rutile TiO2 supercell (8 formula units) containing 1 interstitial H plus 1 Al substituting for Ti, lowest arrangement found, (110) film at +2% biaxial strain, space group P1, the ideal rutile cell's axes a ≤ b, single domain at 0 K and fixed strain by LDA (remark: the same calculation in r2SCAN+rVV10 missed its lab check; the cell is polar, so this may be a frozen ferroelectric's response; undoped rutile TiO2 comes out much too soft) => Tr(ε_static)/3 163, static k value in the film thickness direction 81.2, static dielectric constant ε_0 in the a direction 87.9, total (electronic + ionic) dielectric constant along b 93.7, total (ionic + electronic) dielectric constant in the c direction 309